Crystal	Space group	System	Theory	Remark	Result
AgCuSc2Se4	I-42m	-	HISS+SOC	-	theoretical bandgap energy 2.69 eV
Ta2Sn2S7Se	P3m1, trigonal	-	rVV10	-	formation energy -0.73 eV/atom
Sn6SiS8	F-43m, cubic	-	DFT-LDA	-	conduction-band effective mass 0.38 m0
InB3N4	P-43m, cubic	pressurized to 6 GPa	DFT-LDA	-	theoretical minimum direct energy gap 3.417 eV
AlB2P3	P3m1, trigonal	pressurized to 7.5 GPa	hybrid DFT (HSE06)	-	DOS within ~0.4 eV of EF 0.077 states/eV per atom
Ga3AlPAs3	R3m, rhombohedral	-	GFN1-xTB (tight binding)	-	mean atomic volume 23.0 Å^3/atom
ScInN2	Pmmn, orthorhombic	pressurized to 6 GPa	DFT (r2SCAN)	without LO-TO splitting	top zone-centre optical mode 604 cm⁻¹
ZnFeSb	P4/nmm, tetragonal	using the CuFeSb cell parameters	hybrid DFT (HSE06)	-	net magnetic moment μ 1.00 Bohr magnetons per atom
Cs2BiOF5	I4mm, tetragonal	-	DFT (PBEsol)	doubtful: two programs disagree under PBEsol	mean atomic volume 22.5 Å^3/atom
CoNiAl2	Pmc2_1, orthorhombic	-	hybrid DFT (HSE06)	doubtful: it relaxed to a cell whose proportions differ from the given one's by over 8%	DOS within ~0.2 eV of EF 0.366 states/eV per atom
K2CdSnS4	C2, monoclinic	-	DFT (PBEsol)	-	mean atomic volume 28.0 Å^3/atom
TmAgSe2	P-421m	-	DFT (r2SCAN)	-	DOS within ~0.2 eV of EF 0.585 states/eV per atom; spin polarization near the Fermi level -75.19 %; max. atomic spin moment ms 1.702 Bohr magnetons
Bi4As2Se3	P-3m1, trigonal	uniaxially strained by -1% along [1-100]	r2SCAN+D3(BJ)	-	lowest optical phonon frequency at Γ (imaginary shown as negative) 12.22 cm⁻¹
AgTaF6	R-3m, rhombohedral	-	hybrid DFT (HSE06)	-	theoretical bandgap energy 5.71 eV
AgCu5	P-62m, hexagonal	-	DFT (r2SCAN)	-	mean atomic volume 12.5 Å^3/atom
Ba2SiS4	P2_1/m, monoclinic	-	SevenNet-l3i5 (machine-learned potential)	-	lowest optical phonon frequency at Γ (imaginary shown as negative) 43.51 cm⁻¹
ScCu2GaO4	P-3m1, trigonal	-	DFT (r2SCAN)	-	formation energy -2.05 eV/atom
ZrGaSe	P4/nmm	-	DFT (r2SCAN)	-	mean atomic volume 19.4 Å^3/atom
Ni5Cd	P4/mmm, tetragonal	-	PET-OMat-S (machine-learned potential)	-	bulk modulus B 160 GPa
ScBiSe	I4/mmm, tetragonal	-	DFT (r2SCAN)	-	formation energy -1.00 eV/atom
Ga7NP3As3	R3m, rhombohedral	-	DFT (r2SCAN)	-	ρ 4.862 g cm⁻³; average nearest-neighbor distance 2.299 Å; cell parameter a 3.842 Å; c 65.71 Å; average Ga-site bond length (first coordination sphere) 2.352 Å
Cd2SnS4	I-42m, tetragonal	-	DFT (PBEsol)	-	formation energy -0.51 eV/atom
Cs3Br2Cl	Cmcm, orthorhombic	-	DFT (PBEsol)	-	average high-frequency dielectric constant 2.626; direction-averaged n(0) 1.620
NiNb	P2_1/m, monoclinic	using the NiHf cell parameters	PBEsol+DMFT	-	largest persistent d-electron local moment in the paramagnet 0.185 Bohr magnetons; maximum instantaneous local moment of a d shell 1.793 Bohr magnetons; quasi-particle mass in units of the bare band mass 1.270